{"formula": "trigonal intermetallic PdNi5", "sg": "No. 164", "case": "(10-10) face, 6.6 Å film", "xc": "DFT (LDA)", "net magnetic moment μ [μB/atom]": 0.62}
{"formula": "orthorhombic manganese zirconium tungsten oxide (Mn2ZrWO8)", "sg": "No. 65", "xc": "r2SCAN+rVV10", "remark": "not the ground state", "atomic volume [Å^3/atom]": 11.4}
{"formula": "tetragonal intermetallic La2Zn2In", "sg": "No. 127", "case": "(100) face, 14.4 Å film", "xc": "N12", "DOS near E_F (about ±0.2 eV) [states/eV per atom]": 0.996}
{"formula": "Ba2In7Al", "sg": "P-4m2", "xc": "DFT-HSE06", "DOS near E_F (about ±0.4 eV) [states/eV per atom]": 0.240}
{"formula": "vacancy-ordered double perovskite Cs2HfBr6", "sg": "Fm-3m", "case": "(111) surface, 6.2 Å film", "xc": "r2SCAN+rVV10+SOC", "calculated minimum direct band gap [eV]": 3.700}
{"formula": "delafossite PtCoO2", "case": "Te atom occupying a Co lattice site, 1 in 7", "xc": "r2SCAN+rVV10", "substitution energy E_sub [eV]": 5.69}
{"formula": "tetragonal iron aluminum zinc germanide (Fe8Al5ZnGe2)", "sg": "No. 107", "case": "middle pair", "xc": "DFT-r2SCAN", "DOS near E_F (about ±0.4 eV) [states/eV per atom]": 0.778, "degree of spin polarisation around E_F [%]": -33.53, "total magnetic moment per cell [μB]": 11.59, "largest atomic spin magnetic moment [μB]": 2.540}
{"formula": "monoclinic W4S6TeSe", "sg": "No. 6", "xc": "HSE06+D3(BJ)", "remark": "doubtful: it includes the strain energy of another functional's geometry", "enthalpy of mixing ΔH_mix from the R3m end members W2S3Te and W2S3Se [meV/atom]": -2.701}
{"formula": "tetragonal BaH5O3Br", "sg": "No. 129", "case": "S atom occupying a Br lattice site, 1 in 4", "xc": "r2SCAN+D3(BJ)", "total magnetic moment per cell [μB]": 1}
{"formula": "intermetallic Sr3PdSn3Bi2", "case": "slab cut parallel to the (10-10) plane, about 14 Å thick (on the ordered crystal's own axes)", "xc": "mBEEF", "remark": "doubtful", "electron work function [eV]": 3.09}
{"formula": "Co4Pt4Ni", "sg": "I4/mmm", "xc": "DFT-PBEsol", "atomic volume [Å^3/atom]": 12.7}
{"formula": "SnGe3Si", "sg": "Imm2", "case": "neutral Si-on-Ge antisite (site 3 of 6), 30-atom cell, from the pure elements", "xc": "DFT-HSE06", "remark": "doubtful: it includes the strain energy of another functional's geometry", "formation energy E_f [eV]": 0.12}
{"formula": "orthorhombic SrSeO3", "sg": "No. 62", "case": "(100) face, 12.5 Å film", "xc": "r2SCAN+D3(BJ)-ATM", "electron affinity χ [eV]": 1.62}
{"formula": "orthorhombic intermetallic RuZnCd5", "sg": "No. 71", "xc": "PET-OMat-S (machine-learned potential)", "atomic volume [Å^3/atom]": 20.3}
{"formula": "monoclinic intermetallic Sr2Ag2In", "sg": "No. 15", "case": "(010) face, 12.2 Å film", "xc": "DFT-r2SCAN", "electron work function [eV]": 2.94}
{"formula": "tetragonal manganese rhodium selenide (MnRh5Se8)", "sg": "No. 119", "xc": "DFT-PBEsol", "DOS near E_F (about ±0.4 eV) [states/eV per atom]": 0.513, "degree of spin polarisation around E_F [%]": 7.25, "largest atomic spin magnetic moment [μB]": 3.231}
{"formula": "tetragonal intermetallic ScW", "sg": "No. 129", "case": "(110) face, 9.1 Å film", "xc": "DFT-HSE06", "remark": "doubtful: it includes the strain energy of another functional's geometry", "surface energy γ [J m-2]": 1.89}
{"formula": "WRu3", "sg": "I4/mmm", "case": "(100) surface, 5.7 Å film", "xc": "DFT-r2SCAN", "electron work function [eV]": 4.78}
{"formula": "CePd2Si2", "case": "(100) film, about 8 Å thick, with Sr for the outermost Ce", "xc": "DFT-r2SCAN", "remark": "doubtful", "degree of spin polarisation around E_F [%]": 17.96}
{"formula": "TiNiSi-type TiPtGe", "case": "(001) face, 11.2 Å film", "xc": "DFT-PBEsol", "DOS near E_F (about ±0.2 eV) [states/eV per atom]": 0.693}
{"formula": "orthorhombic intermetallic AuAg4Al", "sg": "No. 65", "case": "(010) face, 12.5 Å film", "xc": "MS0", "remark": "doubtful: it includes the strain energy of another functional's geometry", "surface energy γ [J m-2]": 1.04}
{"formula": "tetragonal intermetallic Fe13Co3", "sg": "No. 123", "case": "neutral missing Fe atom (site 1 of 4), 32-atom cell", "xc": "DFT-r2SCAN", "remark": "doubtful", "total magnetic moment per cell [μB]": 77.63}
{"formula": "monoclinic cesium bismuth oxide (CsBiO2)", "sg": "No. 15", "case": "neutral interstitial Cu atom, 32-atom cell", "xc": "HISS", "calculated widest band gap in the vicinity of the Fermi level [eV]": 1.567, "calculated highest occupied to lowest unoccupied eigenvalue gap [eV]": 1.567, "total magnetic moment per cell [μB]": 1, "largest atomic spin magnetic moment [μB]": 0.197}
{"formula": "tetragonal aluminum antimonide (AlSb)", "sg": "No. 136", "case": "(100) face, 11.2 Å film", "xc": "PBEsol+D3(BJ)", "remark": "doubtful: it includes the strain energy of another functional's geometry", "surface energy γ [J m-2]": 0.56}